First-principles data

MnFe2Co2 (P3m1), Cr substituting for Mn (next to 6 Co and 6 Mn), 25% Cr
functional: DFT (PBEsol)
D(E) averaged from about 0.4 eV below to about 0.4 eV above E$_F$: 1.382 states/eV per atom
spin polarisation of the electronic states near the Fermi level: 2.73 %
net magnetic moment of the simulation cell (spin only): 5.081 μ_B
largest local magnetic moment (spin contribution): 1.332 μ_B

AuAgCu2 (Pmmm), neutral Ag-on-Cu antisite, 32-atom cell
functional: DFT (PBEsol)
D(E) averaged from about 0.4 eV below to about 0.4 eV above E$_F$: 0.271 states/eV per atom

ScPt12Sn3 (P4/mmm), neutral Pt vacancy (site 5 of 5), 32-atom cell
functional: DFT-LDA
D(E) averaged from about 0.4 eV below to about 0.4 eV above E$_F$: 0.440 states/eV per atom

HfAuCu$_4$ (F-43m), Sc incorporated on the Hf sublattice, 1 out of 4
functional: SCAN+rVV10
D(E) averaged from about 0.4 eV below to about 0.4 eV above E$_F$: 0.432 states/eV per atom

Pb2HfRuO6 (I4/m)
functional: r2SCAN+rVV10
D(E) averaged from about 0.4 eV below to about 0.4 eV above E$_F$: 0.259 states/eV per atom
spin polarisation of the electronic states near the Fermi level: -98.95 %
largest local magnetic moment (spin contribution): 1.235 μ_B

Ta$_4$RhCo (P4/mcc)
functional: DFT (PBEsol)
D(E) averaged from about 0.4 eV below to about 0.4 eV above E$_F$: 0.854 states/eV per atom
isotropic shear modulus μ (Hill approximation): 81.14 GPa
E$_{Hill}$: 218.9 GPa
C$_{11}$: 360.4 GPa
C$_{12}$: 207.3 GPa
C$_{13}$: 153.9 GPa

VIrCo (P6$_3$/mmc), Ru incorporated on the Co sublattice, 1 out of 12
functional: HSE06 hybrid DFT
D(E) averaged from about 0.4 eV below to about 0.4 eV above E$_F$: 0.486 states/eV per atom

TaMoS3Se (R3m), neutral Se vacancy, 24-atom cell
functional: r2SCAN+D3(BJ)
remark: doubtful: the cells may differ in a second way, such as a distortion that only some of them made, so their differences needn't come from the stated change
D(E) averaged from about 0.4 eV below to about 0.4 eV above E$_F$: 0.428 states/eV per atom

RuRh3 (I4/mmm)
functional: MS0
D(E) averaged from about 0.4 eV below to about 0.4 eV above E$_F$: 1.110 states/eV per atom

TiNi$_2$Al (P6$_3$/mmc)
functional: r2SCAN meta-GGA
D(E) averaged from about 0.4 eV below to about 0.4 eV above E$_F$: 0.635 states/eV per atom

CaMg$_8$ (I4/mmm), Li incorporated on the Mg sublattice (next to 1 Ca and 11 Mg), 1 out of 24
functional: r2SCAN meta-GGA
D(E) averaged from about 0.4 eV below to about 0.4 eV above E$_F$: 0.453 states/eV per atom

Nb$_5$Se$_2$ (I4/mmm), Ta incorporated on the Nb sublattice (8-fold site), 1 out of 25
functional: rev-vdW-DF2
D(E) averaged from about 0.4 eV below to about 0.4 eV above E$_F$: 0.731 states/eV per atom